{"compound": "a single Si adatom on Al(100)", "method": "r²SCAN+rVV10", "remark": "not checked against measurements", "adsorption energy from the free atom (negative if bound) [eV]": -4.636}
{"compound": "Sn adatom on Os(0001)", "method": "r²SCAN+rVV10", "remark": "this method missed its lab check on metal adatoms", "adsorption energy from the free atom (negative if bound) [eV]": -4.803}
{"compound": "single Ta atom adsorbed on Cu(100) at a biaxial strain of −1.5%", "method": "RPBE", "remark": "the same calculation in r2SCAN+rVV10 missed its lab check on metal adatoms; functionals disagree on its spin", "adsorption energy from the free atom (negative if bound) [eV]": -3.822}
{"compound": "single Ni adatom on a pseudomorphic Ni bilayer on the Ru(0001) surface", "method": "RPBE", "remark": "the same calculation in r2SCAN+rVV10 missed its lab check on metal adatoms; it's partly embedded in the top layer; the added element's arrangement is assumed", "adsorption energy from the free atom (negative if bound) [eV]": -3.554}